formula, symmetry, system, theory, remark, "bond distance r_Ir–Al (bond with the largest elongation, ε_tensile = 20%) [Å]", "bond distance r_Ir–Al (bond with the largest elongation, ε_tensile = 22.5%) [Å]", "bond distance r_Ir–Al (bond with the largest elongation, ε_tensile = 25%) [Å]", "bond distance r_Ir–Al (bond with the largest elongation, ε_tensile = 27.5%) [Å]"
Al3Ir, "P6_3/mmc, No. 194", "Na3As prototype, [2-1-10] tensile loading, all other stresses zero", r2SCAN, past the first instability in r2SCAN, 3.176, 3.220, 3.263, 3.307